When the Au₃Ag₂In₂ (100) surface in C2/m (11.8 Å thick film) is calculated with DFT-LDA, the work function is 4.63 eV. We ran r2SCAN+SOC on the (10-10) surface of YbCdSn in P-62m (19.4 Å film) and found that its work function is 3.47 eV. When a neutral vanadium vacancy (next to 8 Ru and 6 V) in V₅Ru₆Si in Cmmm (relative to the pure elements, supercell of 36 atoms) is calculated with OFR2 (remark: doubtful: it includes the strain energy of another functional's geometry), the formation energy is 1.35 eV. When a (001) slab of Mg₂Pd₂Ga₃ (approximately 12 Å thick, indexed in the ordered unit cell, with In on the outermost Ga sites) is calculated with DFT (PBEsol), the mean distance to the nearest neighbour is 2.611 Å, the height between the outermost atoms is 11.96 Å and the distance from a replaced site to the nearest atom of the rest of the film is 2.787 Å. We ran WC on hafnium at the iron position in CuAl2-type iron digermanide (1/8 substitution) (remark: doubtful) and found that its net spin moment of the cell is 8.204 μB. We ran PET-OMat-S (machine-learned potential) on SrCoGe2O6 in C2/c and found that its lowest optical phonon at the zone centre (negative if imaginary) is 72.30 cm⁻¹. When La₂IrAg in R3̄m is calculated with DFT (PBEsol), the formation energy is -0.42 eV/atom. When a neutral sulfur vacancy (site 1 of 6) in MgCd₂S₃ in Cm (36-atom simulation cell) is calculated with DFT (PBEsol), the theoretical widest gap near the Fermi level is 1.697 eV and the theoretical gap between filled and empty levels is 1.697 eV. When the ordered In₀.₂₅Ga₀.₇₅As₀.₂₅Sb₀.₇₅ (010) surface in Cm (5.5 Å thick film) is calculated with PET-MAD-S 1.6 (machine-learned potential), the surface energy is 0.24 J/m2. When the PtSn₂ (010) surface in P2₁/c (9.9 Å thick film) is calculated with r2SCAN+SOC (remark: doubtful: it includes the strain energy of another functional's geometry), the surface energy is 0.87 J/m2. We ran r2SCAN+rVV10 on Si substituting for Al (site 1 of 3) in AgAl5 in P-3m1 (1 in 20) and found that its density of states within about 0.4 eV of the Fermi level is 0.358 states/eV per atom. When GaAl₂PSb₂ in Imm2 is calculated with r2SCAN+D3(BJ)-ATM+SOC, the volume is 25.7 Å³/atom. When neutral helium in an interstitial position in Ag₂AlAsS₄ in P1 (relative to the pure elements, supercell of 32 atoms) is calculated with DFT (PBEsol), the formation energy is 0.64 eV. We ran r2SCAN+SOC on Zn substituting for Ga (13-fold site) in YRuCo2Ga4 in R-3m (1 in 16) (remark: doubtful: it includes the strain energy of another functional's geometry) and found that its substitution energy is 0.60 eV. When a neutral iron vacancy in elpasolite-type K₂LiFeF₆ in Fm3̄m (40-atom simulation cell) is calculated with DFT (PBEsol) (remark: doubtful), the theoretical widest gap near the Fermi level is 0.504 eV. When the Mg₃S₂Se (010) surface in Cc (6.1 Å thick film) is calculated with LAK, the ionization energy is 6.26 eV.